Calculations on LiBaAuSbAs [P4/nmm] with phonons alone in PBEsol, at 300 K yield an electron mean free path at room temperature of 8.7 nm. Calculations on Hf2SnB2 [P6_3/mmc] with DFT-r2SCAN yield an intrinsic resistivity at 300 K of 8 uOhm cm.